According to r²SCAN+U and HSE06, Sr₂NbVO₆ (C2/m) has a strongest infrared line wavenumber of 561 cm-1, a band strength A of the most intense IR absorption of 1786 km/mol, a summed IR intensity ΣI_IR of 14026 km/mol and a highest infrared-active longitudinal optical mode frequency of 776 cm-1.